Sr3Ag2Cd2P4 (strontium silver cadmium phosphide) (No. 164) by PBEsol → crystal density 5.481 g/cc, mean NN distance 2.721 angstrom, cell length a 4.337 angstrom, length of lattice vector c 15.39 angstrom, average of the 4 shortest interatomic distances from the Cd site 2.656 angstrom
BeCdSn2P4 (beryllium cadmium tin phosphide) (No. 82) by LMBJ (remark: doubtful) → conduction-band effective mass 0.19 m₀
BaCaSnF8 (barium calcium tin fluoride) (No. 8) by MS1 → mean atomic volume 16 A^3/atom
Ti2GeAsTe2 (No. 115), on the lattice of Ti2SiAsTe2 by rVV10 → density of electronic states g(E) within roughly 0.2 eV on either side of the Fermi level 0.405 states/eV per atom
MgCd4Se5 (I-4) by PBEsol → single-crystal elastic constant C33 62.46 GPa, single-crystal elastic constant C44 22.19 GPa, frequency of the highest optical mode at Γ in the computed cell 272.4 cm⁻¹, Voigt-Reuss-Hill Poisson ratio ν_VRH 0.364, aggregate compressional wave velocity VP 3.698 km s⁻¹, polycrystalline shear wave velocity 1.711 km s⁻¹
ZrMo2N3 (zirconium molybdenum nitride) (No. 129) by PBEsol → mean atomic volume 10 A^3/atom
Li2HgSiTe4 (No. 121) by PBEsol → single-crystal elastic constant C33 35.17 GPa, single-crystal elastic constant C44 8.40 GPa, Voigt-Reuss-Hill Poisson ratio ν_VRH 0.347, aggregate compressional wave velocity VP 2.852 km s⁻¹, polycrystalline shear wave velocity 1.379 km s⁻¹, Debye temperature ΘD from the average sound velocity 149.1 K
Hf3S3Se2Te (P3m1) by optPBE-vdW → mean atomic volume 26 A^3/atom
BaWF6 (barium tungsten fluoride) (No. 225), -1% uniaxial strain along [001] by r2SCAN → crystal density 3.858 g/cc, mean NN distance 2.035 angstrom, shortest center-to-vertex distance in the Ba coordination polyhedron 2.549 angstrom, longest Ba–neighbour distance in the first coordination sphere 2.595 angstrom, mean transverse strain ε_trans 0.083 %
stannite ZnAg2SnTe4 by PBEsol → modulus of rigidity (Hill average) 14.75 GPa, Young's modulus (Voigt–Reuss–Hill average) 40.04 GPa, single-crystal elastic constant C11 58.03 GPa, single-crystal elastic constant C12 39.90 GPa, single-crystal elastic constant C13 41.01 GPa, single-crystal elastic constant C33 60.48 GPa
Hf-Zn-In compound Hf3Zn2In (No. 123), +0.5% uniaxial strain along [001] by PET-OMat-S (machine-learned potential) (remark: without LO-TO splitting) → top zone-centre optical mode 177 cm⁻¹
Ba2LuBiO6 (barium lutetium bismuth oxide) (No. 225) by PBEsol → lowest optical phonon frequency at Γ (imaginary shown as negative) -109.2 cm⁻¹, average high-frequency dielectric constant 5.145, orientationally averaged refractive index in the long-wavelength limit 2.268, birefringence n∥ − n⊥ relative to the optic axis 0.000
AuInSe4 (C2/m) by PBEsol → lowest optical phonon frequency at Γ (imaginary shown as negative) -118.4 cm⁻¹
Mg2CdHgSe4 (Pm), on the lattice of Mg2CdHgTe4 by HSE06 → computed direct band gap 1.416 eV
Zn2PSe4 (No. 121) by r2SCAN → formation energy from the elements -0.4 eV/atom
YCd2PO6 (No. 148) by r²SCAN+rVV10 → conduction-band effective mass 0.34 m₀
Mg-Cu-Al compound MgCu4Al (No. 216) by PBEsol → mean atomic volume 13 A^3/atom
Pd2InF8 (C2/m), -0.5% uniaxial strain along [010] by PBEsol → mean atomic volume 14 A^3/atom
Al2Cl2IBr3 (No. 1) by HSE06+D3(BJ) → harmonic average of the effective mass of holes over crystal directions 1.115 m₀, modulus of rigidity (Hill average) 11.54 GPa, Young's modulus (Voigt–Reuss–Hill average) 29.25 GPa, frequency of the highest optical mode at Γ in the computed cell 405.5 cm⁻¹, excess enthalpy over a mechanical mixture of P1 AlClBr2 and P1 AlClI2 5.752 meV/atom, Voigt-Reuss-Hill Poisson ratio ν_VRH 0.267
Mg-Pd-Au-Al compound Mg4Pd3AuAl2 (No. 5) by WC → density of electronic states g(E) within roughly 0.4 eV on either side of the Fermi level 0.358 states/eV per atom
Li2ZrP2 (lithium zirconium phosphide) (No. 164) by HSE06 (remark: without LO-TO splitting) → top zone-centre optical mode 431 cm⁻¹
YAu2Si2 (yttrium gold silicide) (No. 139) by r²SCAN+SOC → density of electronic states g(E) within roughly 0.2 eV on either side of the Fermi level 0.231 states/eV per atom
Au-Zn compound AuZn5 (No. 189), at 10 GPa by r2SCAN → mean atomic volume 13 A^3/atom
Cd5Se3Te2 (No. 160), -1.5% uniaxial strain along [0001] by bond-order (force field) → mean atomic volume 30 A^3/atom